First-principles data

Ca2VPt7P3 (No. 119) was studied in r²SCAN, where its magnetic moment equals 0.00 μ_B/atom.
VNi9Al2 (No. 123) was studied in r²SCAN, where its spectral width of the hyperbolic regime equals 0.00 eV and its average interband ε₂ between 800 and 2500 nm equals 60.
Within r²SCAN, 99Ru Mössbauer spectroscopy of NiRuSe4 (No. 14) is found to have a δ_IS (Ru, rel. to Ru metal) of -0.56 mm/s, a signed quadrupole coupling constant (QCC) of Ru of -0.33 mm/s, a ruthenium electric field gradient (V_zz) of -4.30 ×10²¹ V/m² and an EFG asymmetry (Ru) of 0.28.
Within r²SCAN, HfZrNb2Ge2 (No. 107) is found to have a CIELAB lightness L* of 79, a CIE a* of -1, a b* value of 5 and a chroma (C*_ab) of 5.